DFT results

formula & symmetry & case & method & remark & result \\
\hline
Mn3Fe3Ge2 & P-6m2 & -4.5% uniaxial strain parallel to [0001] & CHGNet 0.3.0 (machine-learned potential) & - & ΔE vs. the undeformed cell 7.803 meV atom⁻¹; uniaxial normal stress (compression negative) -4.632 GPa \\
face-centered cubic Pd & - & (001) plane strained biaxially by -3%, remaining dimensions unchanged & MACE-MPA-0 (machine-learned potential) & - & ΔE vs. the undeformed cell 29.21 meV atom⁻¹; mean in-plane stress (negative in compression) -11.04 GPa \\
Pb4SeTe3 & R-3m & +2.4% biaxial strain in the (0001) plane, other dimensions held & GFN1-xTB (tight binding) & - & ΔE vs. the undeformed cell 20.42 meV atom⁻¹; mean in-plane stress (negative in compression) 4.493 GPa \\
4H-SiC & - & (0001) in-plane biaxial strain of -0.8% & PBE & - & ΔE vs. the undeformed cell 2.526 meV atom⁻¹; mean in-plane stress (negative in compression) -4.812 GPa \\
CaMgF4 & P4/mmm & (100) in-plane biaxial strain of -2% & PBE & - & ΔE vs. the undeformed cell 5.351 meV atom⁻¹; mean in-plane stress (negative in compression) -3.243 GPa \\
h-BN & P63/mmc & -4.5% biaxial strain in the (0001) plane & GFN1-xTB (tight binding) & - & ΔE vs. the undeformed cell 144.9 meV atom⁻¹; mean in-plane stress (negative in compression) -62.60 GPa \\
Ag2In4Sn & I4mm & (100) in-plane biaxial strain of +0.8% & SevenNet-0 (machine-learned potential) & - & ΔE vs. the undeformed cell 0.068 meV atom⁻¹; mean in-plane stress (negative in compression) 0.061 GPa \\
Co3NiSi4 & R3 & (0001) in-plane biaxial strain of -3% & PBE & doubtful & ΔE vs. the undeformed cell 26.40 meV atom⁻¹ \\
NiAuAg6In4 & Cm & (010) in-plane biaxial strain of -2% & PET-OMAD-S (machine-learned potential) & - & ΔE vs. the undeformed cell 6.026 meV atom⁻¹; mean in-plane stress (negative in compression) -2.837 GPa \\
SiGe & P-3m1 & +2.4% biaxial strain in the (0001) plane, other dimensions held & PET-OMat-S (machine-learned potential) & - & ΔE vs. the undeformed cell 14.05 meV atom⁻¹; mean in-plane stress (negative in compression) 4.024 GPa \\
Al2SeS & P-6m2 & (0001) in-plane biaxial strain of -1.2% & PET-OMAD-S+D3(BJ) (machine-learned potential) & - & ΔE vs. the undeformed cell 2.501 meV atom⁻¹; mean in-plane stress (negative in compression) -1.563 GPa \\
PdAu4Cu3Sn4 & C2/m & -3.6% uniaxial strain parallel to [001] & SevenNet-0 (machine-learned potential) & - & ΔE vs. the undeformed cell 3.631 meV atom⁻¹; uniaxial normal stress (compression negative) -1.732 GPa \\
K2Te & Fm-3m & +6.75% shear strain between [001] and [110] & AM05 & - & ΔE vs. the undeformed cell 4.246 meV atom⁻¹; shearing stress (τ) 0.438 GPa \\
zincblende AlN & - & +1.6% uniaxial strain parallel to [111] & PBE & - & ΔE vs. the undeformed cell 3.410 meV atom⁻¹; uniaxial normal stress (compression negative) 6.430 GPa \\
HT-clinoenstatite MgSiO3 & - & +1% uniaxial strain parallel to [001] & rigid-ion Morse (force field) & - & ΔE vs. the undeformed cell 0.634 meV atom⁻¹; uniaxial normal stress (compression negative) 1.861 GPa \\
BaPt2S3 & P41212 & (001) in-plane biaxial strain of -0.8% & PBE & - & ΔE vs. the undeformed cell 1.011 meV atom⁻¹; mean in-plane stress (negative in compression) -0.724 GPa \\
SnGe3 & P3m1 & (11-20) in-plane biaxial strain of +1% & GFN1-xTB (tight binding) & - & ΔE vs. the undeformed cell 1.822 meV atom⁻¹; mean in-plane stress (negative in compression) 1.099 GPa \\
Pb2FeTaO6 & P4/mmm & sheared by +5.4% between the [110] and [001] axes & MACE-MPA-0 (machine-learned potential) & not the ground state & ΔE vs. the undeformed cell 6.147 meV atom⁻¹; shearing stress (τ) 3.644 GPa \\
La2ScAlO6 & I4/m & -1% uniaxial strain parallel to [100] & MACE-MPA-0 (machine-learned potential) & - & ΔE vs. the undeformed cell 0.868 meV atom⁻¹; uniaxial normal stress (compression negative) -2.284 GPa \\
CuAu-I ordered InGaAs2 & P-4m2 & (001) plane strained biaxially by +1.5%, remaining dimensions unchanged & PBE+D3(BJ) & - & ΔE vs. the undeformed cell 4.650 meV atom⁻¹; mean in-plane stress (negative in compression) 1.845 GPa \\
InS & - & atomically thin sheet, uniaxial strain εxx = -2.4%, x ∥ shortest lattice vector & PBEsol & - & ΔE vs. the undeformed cell 3.452 meV atom⁻¹; 2D uniaxial stress σ (positive in tension) -1.441 N/m \\
Al2Se3 & P-3m1 & +2.4% uniaxial strain along [1-100] & PET-OMat-S+D3(BJ) (machine-learned potential) & - & ΔE vs. the undeformed cell 4.349 meV atom⁻¹; uniaxial normal stress (compression negative) 2.767 GPa \\
Fe3Ni2 & P4/mmm & (100) in-plane biaxial strain of +1.5% & EAM (force field) & - & ΔE vs. the undeformed cell 4.202 meV atom⁻¹; mean in-plane stress (negative in compression) 3.839 GPa \\
B3N2P & Imm2 & -0.8% uniaxial strain along [100] & r2SCAN & - & ΔE vs. the undeformed cell 0.970 meV atom⁻¹; uniaxial normal stress (compression negative) -4.626 GPa \\